First-principles data

Formula; Method; Remark; Activation energy including any defect formation (along [001]) [eV]; Activation energy including any defect formation (along [1-20]) [eV]; Activation energy in the easiest direction minus the bulk's [eV]; Activation energy in the easiest direction minus the bulk's, plus the segregation energy [eV]
Sn diffusion within the Σ5 symmetric tilt grain boundary with (210) boundary plane and [001] tilt axis in fcc Ir; DFT-r2SCAN; this method missed its lab check; 2.78; 3.06; -1.10; -2.10